At the DFT-HSE06 level, a (100)-oriented surface of rubidium silver bismuth chloride (Rb2AgBiCl6) [I4/m] (3.7 Å film) shows a calculated minimum direct energy gap of 1.104 eV.
According to DFT-PBEsol, a (010)-oriented surface of thallium bismuth selenide (Tl5BiSe4) [C2/m] (4.3 Å film) has a calculated minimum direct energy gap of 1.426 eV.
According to rev-vdW-DF2, a (110)-oriented surface of scandium indium aluminum nitride (Sc2InAlN4) [P4mm] (11.1 Å film) has a calculated minimum direct energy gap of 0.879 eV.
According to DFT-HSE06, a (010)-oriented surface of lutetium bismuth oxide (LuBiO4) [C2/c] (16.4 Å film) has a calculated minimum direct energy gap of 2.441 eV.
At the HSEsol level, a (100) surface slab of rubidium indium iodide (RbIn4I5) (about 11 Å thick ({310} on the underlying cubic axes), with Tl for the outermost In) shows a calculated minimum direct energy gap of 2.444 eV.
According to DFT-HSE06, the (100) surface of InAlSb2 [P-4m2] (6.7 Å film) has a calculated minimum direct energy gap of 1.024 eV.
According to DFT-HSE06, cesium rubidium thallium antimonide (CsRbTlSb) [Imm2] has a calculated minimum direct energy gap of 1.015 eV.
At the rVV10 level, a sheet of SnZnS2 [Cm] (3 layers) shows a calculated minimum direct energy gap of 1.818 eV.